Mg2CdZnO4 in R-3m by PBEsol -> formation energy -1.97 eV/atom
tetragonal SrNiGe3 in I4mm by PET-OMat-S (machine-learned potential) -> formation energy -0.46 eV/atom
monoclinic Lu2Cu2S2TeSe in Cm by GAM -> formation energy -0.80 eV/atom
orthorhombic Tl4O4Cl2IBr in Fmm2 by rVV10 -> formation energy -0.77 eV/atom